| Compound | Space group | Functional | Result | lab value |
|---|---|---|---|---|
| AuZr | Cmcm | r2SCAN | density 11.74 g/cm³; mean distance to the nearest neighbour 2.832 Å; lattice constant a 3.477 Å; lattice constant b 10.59 Å; lattice constant c 4.428 Å; mean distance from the Au site to its 11 nearest neighbours 3.008 Å | - |
| MgVPO2F8 | Cm | r2SCAN+D3(BJ) | density 2.786 g/cm³; mean distance to the nearest neighbour 1.675 Å; lattice constant b 6.136 Å; β of the conventional cell 118.7 °; mean distance from the P site to its first shell of neighbours 1.444 Å | - |
| CuPd<sub>3</sub> | I4/mmm | r2SCAN | density 11.23 g/cm³; mean distance to the nearest neighbour 2.695 Å; lattice constant a 3.811 Å; lattice constant c 7.795 Å; mean distance from the Pd site to its 12 nearest neighbours 2.715 Å | - |
| TiNbCN | P-6m2 | r2SCAN | density 6.400 g/cm³; mean distance to the nearest neighbour 2.207 Å; lattice constant a 3.033 Å; lattice constant c 10.86 Å; mean distance from the Ti site to its 6 nearest neighbours 2.181 Å | - |
| Ga<sub>2</sub>InAlSb<sub>3</sub>As | Cm | HSE06 | density 5.200 g/cm³; mean distance to the nearest neighbour 2.576 Å; lattice constant a 8.677 Å; lattice constant b 8.664 Å; lattice constant c 7.493 Å; β of the conventional cell 125.1 ° | - |
| MoWCo6 | Cmmm | PBEsol | density 11.67 g/cm³; mean distance to the nearest neighbour 2.514 Å; lattice constant a 5.036 Å; lattice constant b 7.107 Å; lattice constant c 5.036 Å; mean distance from Mo to its 12 nearest neighbours 2.515 Å | - |
| Ca2ZnO3 | P21/m | PBEsol | density 4.402 g/cm³; mean distance to the nearest neighbour 2.240 Å; lattice constant a 5.655 Å; lattice constant b 3.247 Å; lattice constant c 7.955 Å; β of the conventional cell 91.61 ° | - |
| Ba4PdPt3Te4 | C2 | PBEsol | density 8.610 g/cm³; mean distance to the nearest neighbour 2.932 Å; lattice constant a 6.503 Å; lattice constant b 15.97 Å; lattice constant c 6.504 Å; β of the conventional cell 90.03 ° | - |
| GaMgTlI<sub>2</sub>Br<sub>4</sub> | C2 | r2SCAN | density 4.646 g/cm³; mean distance to the nearest neighbour 2.706 Å; lattice constant a 7.038 Å; lattice constant b 11.89 Å; lattice constant c 7.462 Å; β of the conventional cell 93.91 ° | - |
| MnCaF<sub>6</sub> | R-3 | HSE06 | density 2.769 g/cm³; mean distance to the nearest neighbour 1.857 Å; shortest distance from F to its first shell of neighbours 1.799 Å; longest distance from F to its first shell of neighbours 1.799 Å | density = 3.07 g/cm³ (LiSbF6 type, powder, X-ray density) |
| La2AlSi2 | Immm | r2SCAN | density 5.083 g/cm³; mean distance to the nearest neighbour 2.781 Å; lattice constant a 4.258 Å; lattice constant b 5.804 Å; lattice constant c 9.543 Å; mean distance from the La site to its 15 nearest neighbours 3.461 Å | - |
| AlCoPtTa | P4mm | PBEsol | density 14.03 g/cm³; mean distance to the nearest neighbour 2.531 Å; lattice constant a 2.810 Å; lattice constant c 6.926 Å; mean distance from the Pt site to its 14 nearest neighbours 2.868 Å | - |